At the r2SCAN, with a core hole level, Sc3ZrAu4 in Im-3m (element: Au) shows an average Au 4f7/2 binding energy (core-hole method) of 84.78 eV and a site-to-site spread in Au 4f7/2 binding energy (max − min) of 0.00 eV.